Simulation summary

An O atom (bonded to 2 In and 1 Ga; 3.03 Å from the defect) at interstitial H (charge +1; as a hydroxyl; nearest metals Zn at 2.3 Å, In at 2.5 Å, In at 2.6 Å, Ga at 2.8 Å and Zn at 3.0 Å) in InGaZnO₄ in the amorphous phase was studied in LAK on r²SCAN geometries (remark: such values missed their lab check; a learned potential made the glass), where its ¹⁷O C_Q equals 4.58 MHz.